Calculated properties

1. Ni2AuGa2 (P4/mbm, #127): r2SCAN reflectance at a wavelength of 450 nm 51 %, reflectance at a wavelength of 550 nm 55 %, reflectance at a wavelength of 633 nm 55 %, reflectance at a wavelength of 650 nm 56 %
2. La3Pt7Au2 (R-3m, #166): r2SCAN reflectance at a wavelength of 450 nm 52 %, reflectance at a wavelength of 550 nm 58 %, reflectance at a wavelength of 633 nm 58 %, reflectance at a wavelength of 650 nm 58 %
3. FrAmTe2 (R-3m, #166): r2SCAN+rVV10 reflectance at a wavelength of 450 nm 20 %, reflectance at a wavelength of 550 nm 19 %, reflectance at a wavelength of 633 nm 22 %, reflectance at a wavelength of 650 nm 22 %
4. Ti3Ni5P4 (Pm, #6): r2SCAN reflectance at a wavelength of 450 nm 46 %, reflectance at a wavelength of 550 nm 50 %, reflectance at a wavelength of 633 nm 49 %, reflectance at a wavelength of 650 nm 49 %
5. Ni6InAs (P4/mmm): r2SCAN reflectance at a wavelength of 450 nm 49 %, reflectance at a wavelength of 550 nm 65 %, reflectance at a wavelength of 633 nm 70 %, reflectance at a wavelength of 650 nm 71 %
6. CaPd3Sb (Imma): r2SCAN reflectance at a wavelength of 450 nm 52 %, reflectance at a wavelength of 550 nm 57 %, reflectance at a wavelength of 633 nm 59 %, reflectance at a wavelength of 650 nm 60 %
7. LiRuSn4 (I4/mcm, #140): r2SCAN reflectance at a wavelength of 450 nm 54 %, reflectance at a wavelength of 550 nm 53 %, reflectance at a wavelength of 633 nm 53 %, reflectance at a wavelength of 650 nm 54 %
8. MnNi3 (Pmmm, #47): r2SCAN reflectance at a wavelength of 450 nm 59 %, reflectance at a wavelength of 550 nm 58 %, reflectance at a wavelength of 633 nm 60 %, reflectance at a wavelength of 650 nm 60 %
9. YRuB2 (Pnma): r2SCAN reflectance at a wavelength of 450 nm 42 %, reflectance at a wavelength of 550 nm 51 %, reflectance at a wavelength of 633 nm 52 %, reflectance at a wavelength of 650 nm 52 %
10. KLi6RhO6 (R-3m): r2SCAN reflectance at a wavelength of 450 nm 6 %, reflectance at a wavelength of 550 nm 14 %, reflectance at a wavelength of 633 nm 24 %, reflectance at a wavelength of 650 nm 24 %
11. Zn2In2Ga15 (R-3m, #166): r2SCAN reflectance at a wavelength of 450 nm 84 %, reflectance at a wavelength of 550 nm 84 %, reflectance at a wavelength of 633 nm 84 %, reflectance at a wavelength of 650 nm 84 %
12. Ba2MgCu3As4 (P-4m2, #115): r2SCAN reflectance at a wavelength of 450 nm 37 %, reflectance at a wavelength of 550 nm 34 %, reflectance at a wavelength of 633 nm 30 %, reflectance at a wavelength of 650 nm 29 %
13. Hf4RhZn3 (P4/mmm, #123): r2SCAN reflectance at a wavelength of 450 nm 52 %, reflectance at a wavelength of 550 nm 56 %, reflectance at a wavelength of 633 nm 57 %, reflectance at a wavelength of 650 nm 57 %
14. LaY2Au6 (Immm, #71): r2SCAN reflectance at a wavelength of 450 nm 43 %, reflectance at a wavelength of 550 nm 43 %, reflectance at a wavelength of 633 nm 54 %, reflectance at a wavelength of 650 nm 55 %
15. GaSn2Sb (I-42d, #122): r2SCAN+rVV10 reflectance at a wavelength of 450 nm 48 %, reflectance at a wavelength of 550 nm 45 %, reflectance at a wavelength of 633 nm 44 %, reflectance at a wavelength of 650 nm 44 %
16. IrInSb (F-43m, #216): r2SCAN reflectance at a wavelength of 450 nm 42 %, reflectance at a wavelength of 550 nm 46 %, reflectance at a wavelength of 633 nm 49 %, reflectance at a wavelength of 650 nm 50 %